Calculated properties

[r²SCAN + T-matrix and Boltzmann transport] 3C-SiC in F-43m, Fe on Si's site, charge -1, 5 unpaired electrons, no free-carrier scattering, 1e20 defects/cm³ (remark: this method missed its lab check on dopants that give free carriers; the defect's scattering is probably a little low; leaves out scattering by the defect's spin or reorientation): mean phonon-defect scattering rate from the force-constant change alone (2 THz) = 0.057 ns⁻¹, mean phonon-defect scattering rate from the force-constant change alone (3 THz) = 0.29 ns⁻¹, mean phonon-defect scattering rate from the force-constant change alone (4 THz) = 1.0 ns⁻¹, mean phonon-defect scattering rate from the force-constant change alone (6 THz) = 8.0 ns⁻¹, mean phonon-defect scattering rate from the force-constant change alone (8 THz) = 61 ns⁻¹, mean phonon-defect scattering rate from the force-constant change alone (12 THz) = 54 ns⁻¹